First-principles data

SnNiCuAg, slab model of the (110) surface, with a thickness of about 9 Å by PBE -> lattice constant a 4.437 Å, lattice constant b 6.275 Å, mean distance to the nearest neighbour 2.631 Å, height between the outermost atoms 7.469 Å
AlGa$_{2}$N$_{3}$ [#156], neutral N-site vacancy (site 5 of 6), 36 atoms per supercell by PBE -> net spin moment of the cell 1 μB, largest spin moment on one atom 0.116 μB
Ge$_{2}$ScSb$_{3}$Se$_{4}$Te$_{4}$ [#21] by PBE -> density of states within about 0.4 eV of the Fermi level 0.287 states/eV per atom
ordered Zr$_{0.5}$Ti$_{0.5}$N [#166], neutral Ti-site vacancy, 32 atoms per supercell, pure elements as reference by LDA -> formation energy 4.3 eV
ordered Cd$_{0.5}$Hg$_{0.5}$I$_{2}$ [#115], Te dopant on an I site (next to 2 Cd), 1 in every 16 substituted by PBE+D3(BJ) -> substitution energy 1.9 eV
ZnCo2S4 [Fd-3m] by PBE -> lattice constant a 9.638 Å
SnGeSiN$_{4}$ [#11] by LDA -> static dielectric constant 11
Al$_{3}$Ga$_{2}$As$_{4}$Sb (11$\bar{2}$0) surface [#160], film thickness 8.2 Å by PBE -> ionization energy 5.0 eV
1T-Nb$_{2}$CS$_{2}$, two-dimensional (2D) nanosheet, number of layers: 1 by PBE+D3(BJ) -> work function 5.6 eV
NiAl [R-3m], neutral C interstitial, 32-atom cell by PBE -> density of states within about 0.4 eV of the Fermi level 0.479 states/eV per atom
LiNbS3 [R3c], (11-20) surface, 9.5 Å film by PBE -> electron affinity 5.2 eV
Ir$_{3}$Fe (111) surface [#221], film thickness 6.5 Å by PBEsol (remark: doubtful) -> mean distance to the nearest neighbour 2.578 Å, distance between the film's outermost nuclei 4.220 Å, shortest distance between two atoms 2.554 Å
Al4GeO8 [C2/m] by r2SCAN -> lattice constant a 11.71 Å, lattice constant b 2.913 Å, lattice constant c 9.144 Å, density 3.989 g/cm³, mean distance to the nearest neighbour 1.794 Å, β of the conventional cell 124.6 °; vs lab value: Al4GeO8 (phase not stated): density = 3.63 g/cm³
MnFeCo2 [Imm2] by MACE-MPA-0 (machine-learned potential) -> bulk modulus 143 GPa
ZnHg$_{2}$Cd$_{2}$S$_{5}$ [#44] by Stillinger-Weber (force field) -> shear modulus (Hill average) 29.06 GPa, Young's modulus (Hill average) 76.41 GPa, Poisson's ratio (Hill average) 0.315, longitudinal speed of sound in a polycrystal 4.256 km/s, transverse speed of sound in a polycrystal 2.213 km/s, elastic Debye temperature 256.2 K
Sb2Cl3I3 [P31m], sheet, 1 layer by LDA -> cleavage energy 0.1 J/m²
NbLaBa$_{2}$O$_{6}$ (010) surface [#12], film thickness 6.1 Å by SevenNet-0 (machine-learned potential) -> surface energy 0.8 J/m²
ordered Si$_{0.5}$Ge$_{0.125}$Sn$_{0.375}$ [#3], neutral Ge-site vacancy, 32 atoms per supercell by PBEsol -> density of states within about 0.4 eV of the Fermi level 0.209 states/eV per atom
HfNI, Te dopant on an I site in a sheet, 1 in every 8 substituted by vdW-DF2 (remark: doubtful) -> work function 4.9 eV
TaNb3O10 [Pm] by PBE (remark: doubtful: it includes the strain energy of another functional's geometry) -> formation energy -2.7 eV per atom
LiSbTe$_{2}$ (100) surface [#113], film thickness 7.3 Å by r2SCAN (remark: doubtful: it includes the strain energy of another functional's geometry) -> surface energy 0.2 J/m²
YAlN2 [R3m], (11-20) surface, 6.8 Å film by HSE06 -> calculated band gap 2.3 eV
ordered PbS$_{0.6}$Se$_{0.4}$ (11$\bar{2}$0) surface [#166], film thickness 4.2 Å by PBEsol -> electron affinity 3.2 eV
WTi [#221], neutral Ti-site vacancy, 32 atoms per supercell by r2SCAN -> density of states within about 0.4 eV of the Fermi level 0.982 states/eV per atom
CrNbSeS3, sheet by PBEsol -> mean distance to the nearest neighbour 2.375 Å, height between the outermost atoms 3.072 Å, lattice constant a 3.329 Å, lattice constant b 5.627 Å, mean distance from Se to its 3 nearest neighbours 2.521 Å, mean distance from S to its 3 nearest neighbours 2.396 Å
Si2GeC [P-4m2] by rev-vdW-DF2 -> volume 15 Å³ per atom
ZnO, (100) film, about 11 Å thick, with Cu for the outermost Zn by LDA (remark: doubtful: a missing or small moment may come from starting with too little spin, or none) -> density of states within about 0.2 eV of the Fermi level 0.295 states/eV per atom
orthorhombic PtSi [Pnma], (001) surface, 8.9 Å film by PBEsol -> surface energy 1.7 J/m²
TaNb2VO10 [Pm], N substituting for O (site 3 of 10), 10% N by LDA (remark: doubtful) -> lattice constant c 12.63 Å
SbInSe$_{2}$Te [#8] by LDA -> formation energy -0.3 eV per atom
NaHS (110) surface [#11], film thickness 8.7 Å by HSE06 -> calculated band gap 4.2 eV
ordered W$_{0.5}$Mo$_{0.5}$Te$_{2}$ [#59], two-dimensional (2D) nanosheet, number of layers: 1 by rev-vdW-DF2 -> formation energy -0.1 eV per atom